DFT results

Calculations on one CH4 molecule in TiSi2O6 with an amorphous structure (at one cell's bottleneck, in a ring of 1 Ti, 5 Si and 6 O atoms, centred 1.81 Å from the nearest atom of the undisturbed glass, closest contact H to O 2.07 Å) with transition-state theory on r2SCAN+rVV10 (remark: not checked against measurements; a learned potential made the glass; uncertain by an order of magnitude or more; a real film may be far more permeable) yield a log10 permeability coefficient (mol m⁻¹ s⁻¹ Pa⁻¹) for that cell at 25 °C, dilute gas of -49.2, a log10 permeability coefficient (mol m⁻¹ s⁻¹ Pa⁻¹) for that cell at 200 °C, dilute gas of -36.8, a log10 permeability coefficient (mol m⁻¹ s⁻¹ Pa⁻¹) for that cell at 400 °C, dilute gas of -30.5 and a log10 permeability coefficient (mol m⁻¹ s⁻¹ Pa⁻¹) for that cell at 900 °C, dilute gas of -24.1.
With transition-state theory on r2SCAN+rVV10, we obtain for one Kr atom in Ta2O5 with an amorphous structure (at one cell's bottleneck, in a ring of 6 Ta and 6 O atoms, centred 1.97 Å from the nearest atom of the undisturbed glass, closest contact Kr to O 2.75 Å) (remark: not checked against measurements; a learned potential made the glass; bonds of the glass change; uncertain by an order of magnitude or more; a real film may be far more permeable) a log10 permeability coefficient (mol m⁻¹ s⁻¹ Pa⁻¹) for that cell at 25 °C, dilute gas of -50.5, a log10 permeability coefficient (mol m⁻¹ s⁻¹ Pa⁻¹) for that cell at 200 °C, dilute gas of -37.2 and a log10 permeability coefficient (mol m⁻¹ s⁻¹ Pa⁻¹) for that cell at 400 °C, dilute gas of -30.5.
Calculations on one N2 molecule in Y2Si2O7 with an amorphous structure with transition-state theory on r2SCAN on r2SCAN+rVV10 geometries (remark: not checked against measurements; a learned potential made the glass; uncertain by an order of magnitude or more; a real film may be far more permeable; in some cells a lower path may be missing) yield a log10 of the permeability coefficient in mol/(m·s·Pa) at infinite dilution and 25 °C, median over 5 simulation cells of -76.9, a log10 of the permeability coefficient in mol/(m·s·Pa) at infinite dilution and 200 °C, median over 5 simulation cells of -54.3, a log10 of the permeability coefficient in mol/(m·s·Pa) at infinite dilution and 400 °C, median over 5 simulation cells of -42.8 and a log10 of the permeability coefficient in mol/(m·s·Pa) at infinite dilution and 900 °C, median over 5 simulation cells of -31.1.
Calculations on one He atom in In2O3 with an amorphous structure with transition-state theory on r2SCAN on r2SCAN+rVV10 geometries (remark: not checked against measurements; a learned potential made the glass; uncertain by an order of magnitude or more; a real film may be far more permeable; in some cells a lower path may be missing) yield a log10 of the permeability coefficient in mol/(m·s·Pa) at infinite dilution and 25 °C, median over 5 simulation cells of -45.9, a log10 of the permeability coefficient in mol/(m·s·Pa) at infinite dilution and 200 °C, median over 5 simulation cells of -34.0 and a log10 of the permeability coefficient in mol/(m·s·Pa) at infinite dilution and 400 °C, median over 5 simulation cells of -27.9.
Calculations on one N2 molecule in GeO2 with an amorphous structure with transition-state theory on rev-vdW-DF2 on r2SCAN+rVV10 geometries (remark: not checked against measurements; a learned potential made the glass; uncertain by an order of magnitude or more; a real film may be far more permeable; in some cells the top is approximate, as no saddle converged) yield a log10 of the permeability coefficient in mol/(m·s·Pa) at infinite dilution and 25 °C, median over 5 simulation cells of -29.2, a log10 of the permeability coefficient in mol/(m·s·Pa) at infinite dilution and 200 °C, median over 5 simulation cells of -24.0 and a log10 of the permeability coefficient in mol/(m·s·Pa) at infinite dilution and 400 °C, median over 5 simulation cells of -21.3.
Calculations on one N2 molecule in Na2Si2O5 with an amorphous structure (at one cell's bottleneck, centred 0.74 Å from the nearest atom of the undisturbed glass, closest contact N to Na 2.34 Å) with transition-state theory on r2SCAN+rVV10 (remark: not checked against measurements; a learned potential made the glass; bonds of the glass change; what the saddle joins is unconfirmed; the barrier is only a lower bound for its path; one of the path's saddles is unconfirmed, so the barrier may be too low; a lower path may be missing; uncertain by an order of magnitude or more; a real film may be far more permeable) yield a log10 permeability coefficient (mol m⁻¹ s⁻¹ Pa⁻¹) for that cell at 25 °C, dilute gas of -35.2, a log10 permeability coefficient (mol m⁻¹ s⁻¹ Pa⁻¹) for that cell at 200 °C, dilute gas of -27.8 and a log10 permeability coefficient (mol m⁻¹ s⁻¹ Pa⁻¹) for that cell at 400 °C, dilute gas of -24.0.
Calculations on one Ar atom in Sc2O3 with an amorphous structure with transition-state theory on r2SCAN+rVV10 (remark: not checked against measurements; a learned potential made the glass; uncertain by an order of magnitude or more; a real film may be far more permeable; in some cells a lower path may be missing, or what the saddle joins is unconfirmed, or the top is approximate, as no saddle converged, or the gas only turns or shifts at the saddle) yield a log10 of the permeability coefficient in mol/(m·s·Pa) at infinite dilution and 25 °C, median over 5 simulation cells of -96.7, a log10 of the permeability coefficient in mol/(m·s·Pa) at infinite dilution and 200 °C, median over 5 simulation cells of -66.3 and a log10 of the permeability coefficient in mol/(m·s·Pa) at infinite dilution and 400 °C, median over 5 simulation cells of -50.9.
Calculations on one CO2 molecule in As2Se3 with an amorphous structure with transition-state theory on r2SCAN on r2SCAN+rVV10 geometries (remark: not checked against measurements; a learned potential made the glass; uncertain by an order of magnitude or more; a real film may be far more permeable; in some cells a lower path may be missing, or the top is approximate, as no saddle converged) yield a log10 of the permeability coefficient in mol/(m·s·Pa) at infinite dilution and 25 °C, median over 5 simulation cells of -37.2, a log10 of the permeability coefficient in mol/(m·s·Pa) at infinite dilution and 200 °C, median over 5 simulation cells of -29.2 and a log10 of the permeability coefficient in mol/(m·s·Pa) at infinite dilution and 400 °C, median over 5 simulation cells of -25.0.
With transition-state theory on r2SCAN+rVV10, we obtain for one Kr atom in phosphosilicate glass with one P to eight Si (modelled as Si32P4O74) (at one cell's bottleneck, in a ring of 9 Si, 1 P and 10 O atoms, centred 1.37 Å from the nearest atom of the undisturbed glass, closest contact Kr to O 2.73 Å) (remark: not checked against measurements; the glass is a bond-switching model; uncertain by an order of magnitude or more; a real film may be far more permeable) a log10 permeability coefficient (mol m⁻¹ s⁻¹ Pa⁻¹) for that cell at 25 °C, dilute gas of -40.0, a log10 permeability coefficient (mol m⁻¹ s⁻¹ Pa⁻¹) for that cell at 200 °C, dilute gas of -30.5, a log10 permeability coefficient (mol m⁻¹ s⁻¹ Pa⁻¹) for that cell at 400 °C, dilute gas of -25.7 and a log10 permeability coefficient (mol m⁻¹ s⁻¹ Pa⁻¹) for that cell at 900 °C, dilute gas of -20.8.
Calculations on one He atom in amorphous Ta3N5 with transition-state theory on r2SCAN+rVV10 (remark: not checked against measurements; a learned potential made the glass; uncertain by an order of magnitude or more; a real film may be far more permeable) yield a log10 of the permeability coefficient in mol/(m·s·Pa) at infinite dilution and 25 °C, median over 5 simulation cells of -44.4, a log10 of the permeability coefficient in mol/(m·s·Pa) at infinite dilution and 200 °C, median over 5 simulation cells of -33.0 and a log10 of the permeability coefficient in mol/(m·s·Pa) at infinite dilution and 400 °C, median over 5 simulation cells of -27.3.
With transition-state theory on r2SCAN+rVV10, we obtain for one Ar atom in amorphous MgAl2O4 (at one cell's bottleneck, in a ring of 4 Al, 1 Mg and 5 O atoms, centred 1.57 Å from the nearest atom of the undisturbed glass, closest contact Ar to O 2.48 Å) (remark: not checked against measurements; a learned potential made the glass; bonds of the glass change; a lower path may be missing; uncertain by an order of magnitude or more; a real film may be far more permeable) a log10 permeability coefficient (mol m⁻¹ s⁻¹ Pa⁻¹) for that cell at 25 °C, dilute gas of -88.7, a log10 permeability coefficient (mol m⁻¹ s⁻¹ Pa⁻¹) for that cell at 200 °C, dilute gas of -61.1 and a log10 permeability coefficient (mol m⁻¹ s⁻¹ Pa⁻¹) for that cell at 400 °C, dilute gas of -47.1.
With transition-state theory on r2SCAN+rVV10, we obtain for one Ne atom in HfAl2O5 with an amorphous structure (remark: not checked against measurements; a learned potential made the glass; uncertain by an order of magnitude or more; a real film may be far more permeable; in some cells the top is approximate, as no saddle converged, or what the saddle joins is unconfirmed, or the barrier is only a lower bound for its path) a log10 of the permeability coefficient in mol/(m·s·Pa) at infinite dilution and 25 °C, median over 5 simulation cells of -62.3, a log10 of the permeability coefficient in mol/(m·s·Pa) at infinite dilution and 200 °C, median over 5 simulation cells of -44.5 and a log10 of the permeability coefficient in mol/(m·s·Pa) at infinite dilution and 400 °C, median over 5 simulation cells of -35.5.
Calculations on one Ne atom in amorphous GeSe2 with transition-state theory on r2SCAN+rVV10 (remark: not checked against measurements; a learned potential made the glass; uncertain by an order of magnitude or more; a real film may be far more permeable; in some cells the top is approximate, as no saddle converged) yield a log10 of the permeability coefficient in mol/(m·s·Pa) at infinite dilution and 25 °C, median over 5 simulation cells of -19.3, a log10 of the permeability coefficient in mol/(m·s·Pa) at infinite dilution and 200 °C, median over 5 simulation cells of -17.2 and a log10 of the permeability coefficient in mol/(m·s·Pa) at infinite dilution and 400 °C, median over 5 simulation cells of -16.1.
With transition-state theory on r2SCAN+rVV10, we obtain for one triplet O2 molecule in SiOₓ (amorphous, x = 1.75, cell formula Si40O70) (at one cell's bottleneck, in a ring of 7 Si and 7 O atoms, centred 1.9 Å from the nearest atom of the undisturbed glass, closest contact O to O 2.48 Å) (remark: not checked against measurements; the glass is a bond-switching model; the search can miss sites where the gas takes an electron or reacts; may hold only below about 10^5 Pa; uncertain by an order of magnitude or more; a real film may be far more permeable) a log10 permeability coefficient (mol m⁻¹ s⁻¹ Pa⁻¹) for that cell at 25 °C, dilute gas of -30.4.
With transition-state theory on r2SCAN+rVV10, we obtain for one triplet O2 molecule in GeS2 with an amorphous structure (at one cell's bottleneck, centred 2.42 Å from the nearest atom of the undisturbed glass, closest contact O to S 2.94 Å) (remark: not checked against measurements; a learned potential made the glass; the search can miss sites where the gas takes an electron or reacts; the top is approximate, as no saddle converged; uncertain by an order of magnitude or more; a real film may be far more permeable) a log10 permeability coefficient (mol m⁻¹ s⁻¹ Pa⁻¹) for that cell at 25 °C, dilute gas of -21.3, a log10 permeability coefficient (mol m⁻¹ s⁻¹ Pa⁻¹) for that cell at 200 °C, dilute gas of -18.8 and a log10 permeability coefficient (mol m⁻¹ s⁻¹ Pa⁻¹) for that cell at 400 °C, dilute gas of -17.5.
With transition-state theory on r2SCAN+rVV10, we obtain for one H2 molecule in GeSe with an amorphous structure (at one cell's bottleneck, in a ring of 9 Ge and 4 Se atoms, centred 1.89 Å from the nearest atom of the undisturbed glass, closest contact H to Ge 2.56 Å) (remark: not checked against measurements; a learned potential made the glass; a lower path may be missing; uncertain by an order of magnitude or more; a real film may be far more permeable) a log10 permeability coefficient (mol m⁻¹ s⁻¹ Pa⁻¹) for that cell at 25 °C, dilute gas of -27.8, a log10 permeability coefficient (mol m⁻¹ s⁻¹ Pa⁻¹) for that cell at 200 °C, dilute gas of -22.2 and a log10 permeability coefficient (mol m⁻¹ s⁻¹ Pa⁻¹) for that cell at 400 °C, dilute gas of -19.3.
With transition-state theory on PBE0-D3(BJ) on r2SCAN+rVV10 geometries, we obtain for one Ne atom in MgSiO3 with an amorphous structure (remark: not checked against measurements; a learned potential made the glass; uncertain by an order of magnitude or more; a real film may be far more permeable; in some cells counted from a lower form of the glass) a log10 of the permeability coefficient in mol/(m·s·Pa) at infinite dilution and 25 °C, median over 5 simulation cells of -43.2, a log10 of the permeability coefficient in mol/(m·s·Pa) at infinite dilution and 200 °C, median over 5 simulation cells of -32.3, a log10 of the permeability coefficient in mol/(m·s·Pa) at infinite dilution and 400 °C, median over 5 simulation cells of -26.8 and a log10 of the permeability coefficient in mol/(m·s·Pa) at infinite dilution and 900 °C, median over 5 simulation cells of -21.2.